* the reaction SiHF* → SiH* + F* on Mo(321): rev-vdW-DF2 (remark: this method missed its lab check) E$_{a}$ from the adsorbed reactant 0.41 eV
* the reaction WOF3* → WF3* + O* on W(110): rev-vdW-DF2 (remark: this method missed its lab check; the barrier may be too low, as DFT didn't follow the whole path) E$_{a}$ from the adsorbed reactant 0.67 eV
* elementary step BH$_{2}$OC(CH$_{3}$)(CHC(CH$_{3}$)(O))(ads) → acac(ads) + BH$_{2}$(ads) on the Ni(111) surface, acac: acetylacetonate: optB88-vdW//rev-vdW-DF2 (remark: the same calculation in rev-vdW-DF2 missed its lab check) E$_{a}$ from the adsorbed reactant 0.78 eV, saddle-point energy with respect to the gaseous reactant -0.53 eV
* the reaction SiH3SiH2SiH2* → SiH3SiH2* + SiH2* on Ni-terminated δ-Ni2Si(100) (axes b < a < c): optB88-vdW//rev-vdW-DF2 (remark: the same calculation in rev-vdW-DF2 missed its lab check; an adsorbate has partly split; only an estimate, as no saddle converged) E$_{a}$ from the adsorbed reactant 0.75 eV
* the reaction Mo(N(CH3)2)2(NH)* → Mo(HN(CH3)2)(N(CH3)2)N* on Mo/N-terminated β-Mo2N(001): rev-vdW-DF2 (remark: this method missed its lab check) E$_{a}$ from the adsorbed reactant 1.51 eV
* CH$_{3}$CH$_{2}$CH$_{3}$* dissociation to CH$_{3}$CH$_{2}$CH$_{2}$* and H* on NiSi(010) with mixed Ni/Si termination (indexed with b < a < c): RPBE//rev-vdW-DF2 (remark: the reactant is unbound in this method, so this means little) E$_{a}$ from the adsorbed reactant 1.52 eV
* the reaction C2H4* → 2 CH2* on Al-terminated RuAl(100): rev-vdW-DF2 (remark: this method missed its lab check) E$_{a}$ from the adsorbed reactant 2.17 eV, saddle-point energy with respect to the gaseous reactant 1.23 eV
* CHC_ads → C2_ads + H_ads on silicon-terminated Mo$_{5}$Si$_{3}$(110): rev-vdW-DF2 (remark: this method missed its lab check; the barrier may be far too high, as the path may not begin at the reactant's lowest pose) E$_{a}$ from the adsorbed reactant 1.62 eV
* CH$_{2}$CHCHO(a) → CH$_{2}$CHCO(a) + H(a) on the Ru(0001) facet: rev-vdW-DF2 (remark: this method missed its lab check) E$_{a}$ from the adsorbed reactant 0.20 eV, saddle-point energy with respect to the gaseous reactant -2.23 eV
* the reaction Ti(NH3)F2* → TiF2* + NH3* on N/Ti-terminated TiN(100): rev-vdW-DF2 (remark: this method missed its lab check) E$_{a}$ from the adsorbed reactant 0.55 eV
* the reaction Ti(CH3CH(CH3)O)2* → Ti(CH3CH(CH3)O)* + CH3CH(CH3)O* on Si-terminated C54-TiSi2(111): optB88-vdW//rev-vdW-DF2 (remark: the same calculation in rev-vdW-DF2 missed its lab check) E$_{a}$ from the adsorbed reactant 0.34 eV
* CH$_{3}$CCH* → CH$_{2}$CCH* + H* on Al/Sc-terminated Al$_{3}$Sc(111): optB88-vdW//rev-vdW-DF2 (remark: the same calculation in rev-vdW-DF2 missed its lab check) E$_{a}$ from the adsorbed reactant 1.03 eV, saddle-point energy with respect to the gaseous reactant -1.21 eV
* CH$_{3}$CCHC(CH$_{3}$)O* → CH$_{3}$CCHCCH$_{3}$* + O* on Al/Ni-terminated NiAl(110): optB88-vdW//rev-vdW-DF2 (remark: the same calculation in rev-vdW-DF2 missed its lab check) E$_{a}$ from the adsorbed reactant 0.37 eV
* fragmentation of surface-bound SiI$_{2}$CH$_{3}$ into CH$_{3}$ and SiI$_{2}$ adsorbates on ZrSi$_{2}$(021) (Si as the terminating layer, unit cell edges c < a < b): r2SCAN+rVV10//rev-vdW-DF2 (remark: the same calculation in rev-vdW-DF2 missed its lab check; only an estimate, as no saddle converged) E$_{a}$ from the adsorbed reactant 1.63 eV
* the reaction CH3C(CH2)NCHC* → CH3C(CH)NCHC* + H* on Si-terminated CoSi2(111): rev-vdW-DF2 (remark: this method missed its lab check) E$_{a}$ from the adsorbed reactant 0.23 eV
* reaction Rh(acac)* → Rh* + acac* on Si-terminated MnP-type RhSi(011) (axes b < a < c), acac: acetylacetonate: optB88-vdW//rev-vdW-DF2 (remark: the same calculation in rev-vdW-DF2 missed its lab check; the saddle is mainly another motion than the bond's breaking) E$_{a}$ from the adsorbed reactant 1.23 eV